DFT results

orthorhombic Br3GeRb (space group #33) by r2SCAN+rVV10 shifted to the HSE06 gap => calculated absorption onset relative to the band gap 0.05 eV, direct optical absorption onset E_onset at 10 μm⁻¹ 3.16 eV, direct-transition absorption coefficient α(589 nm) 0.00 per μm, ideal solar cell efficiency η (thickness L = 0.5 μm, direct absorption) 11.1 %
monoclinic Br6K2PuTl (space group #14) by r2SCAN+U => formation energy -1.8 eV per atom
C9H25NOPbSi2 (space group P-1) by r2SCAN+rVV10 => K/G 2.32, longitudinal wave velocity 2.69 km/s, transverse wave speed cT 1.41 km/s, average elastic wave velocity vm 1.57 km/s, T_Debye 220 K, minimum phonon thermal conductivity 0.67 W/m-K
hexagonal CaNi2Pt3 (space group #191) by r2SCAN meta-GGA => N(EF) with SOC 0.57 per eV per atom, cohesive energy per atom with spin-orbit coupling (SOC) 4.94 eV per atom
monoclinic Cl2CrI (space group #12) by r2SCAN+U+rVV10 shifted to the HSE06 gap => direct optical absorption onset E_onset at 1 μm⁻¹ 2.90 eV, calculated absorption onset relative to the band gap 0.14 eV, direct optical absorption onset E_onset at 10 μm⁻¹ 3.24 eV, direct-transition absorption coefficient α(589 nm) 0.00 per μm, ideal solar cell efficiency η (thickness L = 0.5 μm, direct absorption) 5.8 %
Cs3Au2I7 (space group I4/mmm) by r2SCAN+rVV10 => volume-normalized absorption cross section of a small nanosphere in water (400–700 nm) 20 μm²/μm³, volume-normalized absorption cross section of a small nanosphere in water (700–1350 nm) 18 μm²/μm³
monoclinic BrSeV (space group #12) by r2SCAN+rVV10 => hole eff. mass (in-plane) 3.8 m₀, hole DOS effective mass 3.2 m₀, valence-band effective DOS at 300 K 1.5e+20 cm^-3, splitting between the top valence band and the next same-spin band 0.38 eV, energy spacing ΔE between the α- and β-spin valence-band tops 0.95 eV
SrGeN2 (space group C2/c) by r2SCAN meta-GGA => B0 124 GPa
orthorhombic Ga5Pd3Y2 (space group #72) by r2SCAN meta-GGA => unscreened plasma frequency 2.86 eV, rms Fermi velocity ⟨v_F²⟩^(1/2) 3.47 ×10⁵ m/s, resistivity–mean free path product (ρλ) 23.1 ×10⁻¹⁶ Ω m², minimum plasma frequency 2.53 eV, maximum plasma energy ħω_p 3.37 eV, resistivity × MFP along the best axis 16.9 ×10⁻¹⁶ Ω m²
LiTl2AuTe2 (space group Ibam) by r2SCAN+rVV10 => thallium 6s occupation number per atom 1.9, occupied Tl 6s band center relative to the valence band maximum -5.20 eV, thallium 6p occupation number per atom 1.1, gold 5d occupation number per atom 9.8, occupied Au 5d band center relative to the valence band maximum -3.82 eV, tellurium 5s occupation number per atom 1.8
cubic Br6Fr2RbSc (space group #225) by r2SCAN with spin–orbit coupling => Eg (r2SCAN+SOC) 3.68 eV
Au4Ge2Bi3 (space group P-1) by r2SCAN meta-GGA => formation energy 0.1 eV per atom
rhombohedral GaInMgO4 (space group #160) by r2SCAN meta-GGA => splitting of the top two valence bands 0.00 eV
monoclinic Ir2La3Sn4 (space group #12) by r2SCAN meta-GGA => real part of the dielectric function at 633 nm 3.2, dielectric loss factor ε″ at 633 nm wavelength 16
orthorhombic Ru2Sc2Zr (space group #65) by r2SCAN meta-GGA => unscreened plasma frequency 4.11 eV, rms Fermi velocity ⟨v_F²⟩^(1/2) 5.32 ×10⁵ m/s, resistivity–mean free path product (ρλ) 16.6 ×10⁻¹⁶ Ω m², minimum plasma frequency 3.72 eV, maximum plasma energy ħω_p 4.60 eV, resistivity × MFP along the best axis 12.9 ×10⁻¹⁶ Ω m²
Ag2PbMgCl6 (space group R3) by r2SCAN+rVV10 => mean Ag Bader volume 20.0 Å³, mean Pb Bader volume 23.8 Å³, mean Mg Bader volume 5.6 Å³, mean Cl Bader volume 29.1 Å³